First-principles data

r2SCAN+rVV10 on rev-vdW-DF2 geometries gives an ordered monolayer of the carboxylic acid C7H6O2 (R-COOH → RCOO* + H*, R = phenyl, H* on a surface anion) on bare (101)-oriented anatase TiO2 substrate (coverage 3.45 molecules nm⁻², 2 per surface cell) (remark: not checked against measurements) a reaction energy per molecule (from the uncoated surface and the gas, negative if favourable) of -1.76 eV.
rev-vdW-DF2 gives an ordered monolayer of the carboxylic acid C12H24O2 (R-COOH → RCOO* + H*, R = undecyl, H* on a surface anion) on bare (111)-oriented Cu2O surface (coverage 4.84 molecules nm⁻², 3 per surface cell) (remark: not checked against measurements; a non-stoichiometric surface may be more stable; not every molecule is bonded to the surface; protons moved, so the layer isn't quite the equation's product; includes a rearrangement of the surface) a reaction energy per molecule (from the uncoated surface and the gas, negative if favourable) of -2.10 eV and a reaction energy per area (from the uncoated surface and the gas, negative if favourable) of -10.2 eV/nm².
BEEF-vdW on rev-vdW-DF2 geometries gives an ordered monolayer of the phosphonic acid C6H7O3P (R-PO(OH)2 → RPO3H* + ½ H2, R = phenyl) on pristine Cu(111) (coverage 5.21 molecules nm⁻², 2 per surface cell) (remark: not checked against measurements) a reaction energy per molecule (from the uncoated surface and the gas, negative if favourable) of -0.39 eV and a work function of the uncoated surface of 4.99 eV.
r2SCAN+rVV10 on rev-vdW-DF2 geometries gives an ordered monolayer of the thiol C12H10S (R-SH → RS* + ½ H2, R = biphenyl-4-yl) on pristine Ru(0001) (coverage 3.97 molecules nm⁻², 2 per surface cell) (remark: not checked against measurements) a reaction energy per molecule (from the uncoated surface and the gas, negative if favourable) of -3.06 eV and a work function of the uncoated surface of 5.17 eV.
optB88-vdW on rev-vdW-DF2 geometries predicts that an ordered monolayer of the sulfonic acid C18H38O3S (R-SO3H → RSO3* + H*, R = octadecyl, H* on a surface anion) on pristine α-Al2O3(0001) (coverage 5.11 molecules nm⁻², 1 per surface cell) (remark: not checked against measurements) has a reaction energy per molecule (from the uncoated surface and the gas, negative if favourable) of -4.55 eV.
BEEF-vdW on rev-vdW-DF2 geometries gives an ordered monolayer of the phosphonic acid C8H19O3P (R-PO(OH)2 → RPO3* + H2, R = octyl) on pristine Co(0001) (coverage 3.17 molecules nm⁻², 1 per surface cell) (remark: not checked against measurements) a reaction energy per molecule (from the uncoated surface and the gas, negative if favourable) of -1.27 eV and a work function of the uncoated surface of 5.14 eV.
r2SCAN+rVV10 on rev-vdW-DF2 geometries gives an ordered monolayer of the aminosilane C14H16F17NSi (O-H* + R-SiMe2(NMe2) → O-SiMe2R* + HNMe2, R = 1H,1H,2H,2H-perfluorodecyl) on α-cristobalite SiO2(101) surface with 4.9 single silanol groups per nm² (coverage 2.45 molecules nm⁻², 2 per surface cell) (remark: not checked against measurements) a reaction energy per molecule (from the uncoated surface and the gas, negative if favourable) of -1.60 eV.
BEEF-vdW on rev-vdW-DF2 geometries gives an ordered monolayer of the thiol C2H6S (R-SH → RS* + H*, R = ethyl, H* on a surface anion) on bare monoclinic HfO2(001) (3.79 molecules per nm², 1 per cell) (remark: not checked against measurements) a reaction energy per molecule (from the uncoated surface and the gas, negative if favourable) of -0.99 eV.
r2SCAN+rVV10 on rev-vdW-DF2 geometries gives an ordered monolayer of the thiol C11H22S (R-SH → RS* + ½ H2, R = undec-10-enyl) on bare W(110) (4.72 molecules per nm², 1 per cell) (remark: not checked against measurements) a reaction energy per molecule (from the uncoated surface and the gas, negative if favourable) of -3.44 eV and a work function of the uncoated surface of 5.02 eV.
optB88-vdW on rev-vdW-DF2 geometries predicts that an ordered monolayer of the thiol C12H23F3S (R-SH → RS* + H*, R = 12,12,12-trifluorododecyl, H* on a surface anion) on bare (001) surface of the monoclinic polymorph of WO3 (coverage 3.69 molecules nm⁻², 2 per surface cell) (remark: not checked against measurements; protons moved, so the layer isn't quite the equation's product) has a reaction energy per molecule (from the uncoated surface and the gas, negative if favourable) of -2.37 eV.
r2SCAN+rVV10 on rev-vdW-DF2 geometries predicts that an ordered monolayer of the thiol C10H5F17S (R-SH → RS* + ½ H2, R = 1H,1H,2H,2H-perfluorodecyl) on bare TiN(100) (2.8 molecules per nm², 1 per cell) (remark: not checked against measurements) has a reaction energy per molecule (from the uncoated surface and the gas, negative if favourable) of -2.16 eV and a work function of the uncoated surface of 2.80 eV.
BEEF-vdW on rev-vdW-DF2 geometries predicts that an ordered monolayer of the phosphonic acid C11H23O3P (R-PO(OH)2 → RPO3H* + ½ H2, R = undec-10-enyl) on pristine Mo(110) (coverage 4.09 molecules nm⁻², 2 per surface cell) (remark: not checked against measurements) has a reaction energy per molecule (from the uncoated surface and the gas, negative if favourable) of -2.92 eV and a work function of the uncoated surface of 4.80 eV.
BEEF-vdW on rev-vdW-DF2 geometries predicts that an ordered monolayer of the phosphonic acid C12H27O3P (R-PO(OH)2 → RPO3H* + ½ H2, R = dodecyl) on pristine Au(111) (coverage 3.43 molecules nm⁻², 1 per surface cell) (remark: not checked against measurements; without the herringbone reconstruction) has a reaction energy per molecule (from the uncoated surface and the gas, negative if favourable) of -0.79 eV and a work function of the uncoated surface of 5.35 eV.